Calculated properties

Crystal  Case  Functional  Remark  Result
CH2C adsorbed on Ni/Si-terminated NiSi(010) (axes b < a < c)  -  RPBE//rev-vdW-DF2  the same calculation in rev-vdW-DF2 missed its lab check  ΔE_form (ref. CH4(g) and H2(g)) 2.38 eV
CCCCC adsorbed on the Mo(321) surface  -  RPBE//rev-vdW-DF2  the same calculation in rev-vdW-DF2 missed its lab check  ΔE_form (ref. CH4(g) and H2(g)) 7.06 eV
Al(CH3) adsorbed on the Rh(111) surface  -  rev-vdW-DF2  this method missed its lab check  formation energy with Al(s), CH4(g) and H2(g) as reference states -1.35 eV
F at an interstitial site in amorphous InGaZnO4 formed by cooling at 3 K/ps  at a site where it rests at charge -1 as a fluoride ion, with F bonded to Zn at 2.05 Å, Zn at 2.20 Å, In at 2.31 Å, In at 2.51 Å, Fermi level at the conduction band minimum, against ½F2  r²SCAN  a learned potential made the glass; not checked against measurements; one site in one model; includes a lasting rearrangement of the glass  formation energy of the defect in the -1 charge state -2.91 eV
SiFCH3 adsorbed on W(110)  -  rev-vdW-DF2  this method missed its lab check  E_f (vs. CH4(g), SiH4(g), HF(g), H2(g)) -2.25 eV
Ti(NH2)(HI)I2 adsorbed on the N/Ti-terminated TiN(100) surface  -  r2SCAN+rVV10//rev-vdW-DF2  the same calculation in rev-vdW-DF2 missed its lab check; a bond is so stretched that an adsorbate may be little more than its pieces; some starts fell apart, so it may be short-lived  formation energy taking Ti(s), HI(g), NH3(g) and H2(g) as the reference states -6.49 eV
Cl_O in amorphous In-Ga-Zn-O (In:Ga:Zn = 1:1:4)  O site originally coordinated by two Ga (1.85, 1.85 Å) and one Zn (1.92 Å), Fermi level at the CBM, referenced to ½Cl2 and ½O2  HSE06  a learned potential made the glass; not checked against measurements; one site in one model; includes a lasting rearrangement of the glass  formation energy of the defect in the -1 charge state 3.82 eV
SiCl2CH3 adsorbed on Si-terminated MnP-type RhSi(011) (axes b < a < c)  -  rev-vdW-DF2  this method missed its lab check; some starts fell apart, so it may be short-lived  E_f (vs. CH4(g), SiH4(g), HCl(g), H2(g)) -2.60 eV
atomic B adsorbed on Co(0001)  -  rev-vdW-DF2  this method missed its lab check  ΔE_form (ref. BH3(g) and H2(g)) -0.46 eV
adsorbed SiClF2 on Si-terminated Mo3Si(110)  -  RPBE//rev-vdW-DF2  the same calculation in rev-vdW-DF2 missed its lab check  E_f (vs. HF(g), SiH4(g), HCl(g), H2(g)) -3.43 eV
O-site Cl in amorphous In-Zn mixed oxide ([In]:[Zn] = 1:2)  Fermi level at the conduction band edge, reference states ½Cl2 and ½O2, oxygen site with original nearest neighbors Zn (1.88 Å) and In (2.03, 2.05 Å)  HSE06  a learned potential made the glass; not checked against measurements; one site in one model; the ion has left its site, so it's more like an interstitial near a neutral vacancy; includes a lasting rearrangement of the glass  formation energy of the defect in the -1 charge state 2.57 eV
cyclo[CH2CHCHCHCHCH] adsorbed on Al-terminated γ-TiAl(110)  -  r2SCAN+rVV10//rev-vdW-DF2  the same calculation in rev-vdW-DF2 missed its lab check; the slab's lower magnetic state isn't used  ΔE_form (ref. CH4(g) and H2(g)) 7.03 eV